| Formula | System | Method | Result |
|---|---|---|---|
| gaseous [InPh3]2 | - | PBE0-D3(BJ) | shortest In-C distance, centre to ligand 2.149 Å; longest In–C distance from central atom to ligand 2.832 Å; intrinsic atomic orbital (IAO) charge of the central In atom 0.83 e; Bader charge of the central In atom 1.30 e; through-space distance between the two central atoms 3.597 Å |
| gaseous In(allyl)Me2⁻ | doublet, rearranged, anion of: (allyl)dimethylindium | ωB97X-D3(BJ) | shortest In–C distance 2.223 Å |
| gaseous InMe(vinyl)⁺ | singlet, cation of: methyl(vinyl)indium | ωB97X-D3(BJ) | center-to-ligand d$_{min}$(In–C) 2.062 Å; longest In–C distance from the central atom to a ligand 2.081 Å; C–In–C interatomic angle 179 deg |
| gaseous InMe3(py)⁺ | doublet, cation of: trimethyl(pyridine)indium | ωB97X-D3(BJ) | center-to-ligand d$_{min}$(In–C) 2.113 Å; longest In–C distance from the central atom to a ligand 2.618 Å; r(In-N) 2.271 Å; θ$_{min}$(C–In–C) 96 deg; largest C–In–C bond angle 151 deg; minimum C-In-N angle 91 deg |